Calculated properties

With DFT-HSE06, we obtain for the (Si_{Al}–Ge_{Al}) defect complex in alpha-Al2O3 in R-3c (charge -1, spin 1/2, about C3 symmetry, nucleus: Al with 6 O at 1.81 to 1.99 Å, 4.09 Å from the atom with the most spin, mean of 3 alike) (remark: this charge is never the stable one; the isotropic part lacks core polarization) a smallest-magnitude principal value of the ²⁷Al hyperfine tensor of 1.45 MHz, an aluminum-27 A-tensor principal value ranked second by magnitude of 1.82 MHz and a principal ²⁷Al hyperfine coupling of largest magnitude of 2.57 MHz.
With DFT-HSE06, we obtain for the (Zn_{Al}–Ca_{Al}) defect complex in wurtzite AlN (charge +1, spin 3/2, about Cs symmetry, nucleus: Al with 4 N at 1.86 to 1.89 Å, 3.97 Å from the atom with the most spin, mean of 2 alike) (remark: a state with opposed spins is lower; the ground state is unsure; the isotropic part lacks core polarization) a smallest-magnitude principal value of the ²⁷Al hyperfine tensor of -7.84 MHz, an aluminum-27 A-tensor principal value ranked second by magnitude of -8.51 MHz and a principal ²⁷Al hyperfine coupling of largest magnitude of -8.73 MHz.